Calculated properties

According to LDA, BiSrBa$_{3}$Sb (Imm2, #44) has a DOS near E$_{F}$ (about ±0.4 eV) of 0.499 states/eV per atom, a maximum phonon frequency at Γ (simulation cell) of 114.6 cm-1 and an energy of mixing ΔE$_{mix}$ (reference states: Ba$_{4}$BiSb and Sr$_{4}$BiSb, both in space group I4mm) of -5.276 meV/atom.

At the LDA level, CuAl$_{2}$ (P$\bar{3}$m1, #164) (remark: doubtful) shows a DOS near E$_{F}$ (about ±0.4 eV) of 0.255 states/eV per atom.

According to PBEsol, an Ag substitutional on Au in CdAu$_{2}$Ca (Fm$\bar{3}$m, #225) (1 out of 16) has a DOS near E$_{F}$ (about ±0.4 eV) of 0.364 states/eV per atom.

At the PBE level, the neutral Sn vacancy in SnAl$_{3}$ (I4/mmm, #139) (supercell of 32 atoms) shows a DOS near E$_{F}$ (about ±0.4 eV) of 0.428 states/eV per atom.

At the PBE level, a P substitutional on C (next to 1 Nb and 3 Si) in NbSiC$_{2}$ (P6$_{3}$mc, #186) (1 out of 16) shows a DOS near E$_{F}$ (about ±0.4 eV) of 0.392 states/eV per atom.

At the LDA level, Ti (Im$\bar{3}$m, #229) shows a DOS near E$_{F}$ (about ±0.4 eV) of 2.282 states/eV per atom.

At the PBEsol level, the neutral Ta vacancy in VTaN (P4/nmm, #129) (supercell of 24 atoms) shows a DOS near E$_{F}$ (about ±0.4 eV) of 0.555 states/eV per atom.

According to PBEsol, CoAgCuIn (P3m1) has a DOS near E$_{F}$ (about ±0.4 eV) of 0.714 states/eV per atom, a spin polarisation near the Fermi level of -40.68 % and a highest spin magnetic moment among all atomic sites of 1.471 Bohr magnetons.

According to PBE, a Ti substitutional on Nb in Nb$_{2}$CN (R$\bar{3}$m, #166) (x_Ti = 7.14%) has a DOS near E$_{F}$ (about ±0.4 eV) of 0.340 states/eV per atom.

At the PBE level, Bi substituting for Nb in TaNbC2 (P-3m1) (1 in 8) shows a DOS near E$_{F}$ (about ±0.4 eV) of 0.346 states/eV per atom.

According to PBE+rVV10L, WMo$_{2}$TiGe$_{8}$ (Pm, #6) has a DOS near E$_{F}$ (about ±0.4 eV) of 0.348 states/eV per atom.

According to PBEsol, γ′-Co$_{3}$Ta has a DOS near E$_{F}$ (about ±0.4 eV) of 1.063 states/eV per atom.

According to PBEsol, a Si substitutional on Ge in MnP-type PdGe (Pnma, #62) (x_Si = 6.25%) has a DOS near E$_{F}$ (about ±0.4 eV) of 0.279 states/eV per atom.

According to LDA, ThCr2Si2-type Ru$_{2}$BaAs$_{2}$ has a DOS near E$_{F}$ (about ±0.4 eV) of 0.414 states/eV per atom.

At the PBEsol level, the neutral Y vacancy in AlB2-type YB$_{2}$ (supercell of 24 atoms) shows a DOS near E$_{F}$ (about ±0.4 eV) of 0.319 states/eV per atom.

According to PBEsol, SnNiCuAg (F$\bar{4}$3m, #216) has a DOS near E$_{F}$ (about ±0.4 eV) of 0.400 states/eV per atom.

At the GFN1-xTB (tight binding) level, TaMo3S4Se4 (P3m1) (remark: doubtful: it relaxed to a cell whose proportions differ from the given one's by over 8%) shows a DOS near E$_{F}$ (about ±0.4 eV) of 0.270 states/eV per atom.

At the PBE level, C substituting for N (next to 6 Ti) in HfTi3N4 (P4/mmm) (12.5% C) shows a DOS near E$_{F}$ (about ±0.4 eV) of 0.383 states/eV per atom.

At the PBEsol level, rock-salt LaO (Fm$\bar{3}$m, #225) shows a DOS near E$_{F}$ (about ±0.4 eV) of 0.445 states/eV per atom.

At the RPBE level, C15b Ni$_{5}$Zr (remark: doubtful) shows a DOS near E$_{F}$ (about ±0.4 eV) of 1.092 states/eV per atom and a spin polarisation near the Fermi level of -20.70 %.

At the LDA level, AgGaOSe (R3m) shows a DOS near E$_{F}$ (about ±0.4 eV) of 0.265 states/eV per atom.

According to LDA, a neutral Nb vacancy in TiNbO4 (Cmmm) (24-atom cell) (remark: doubtful) has a DOS near E$_{F}$ (about ±0.4 eV) of 0.217 states/eV per atom.

At the r2SCAN level, Al substituting for Ga in Li2AuGa (F-43m) (1 in 8) shows a DOS near E$_{F}$ (about ±0.4 eV) of 0.292 states/eV per atom.

According to PBEsol, a Fe substitutional on Cr in CrTiC$_{2}$ (R$\bar{3}$m, #166) (1 out of 7) has a DOS near E$_{F}$ (about ±0.4 eV) of 0.545 states/eV per atom, a spin polarisation near the Fermi level of -2.55 %, a net μ$_{spin}$ per cell of 2.78 Bohr magnetons and a highest spin magnetic moment among all atomic sites of 1.452 Bohr magnetons.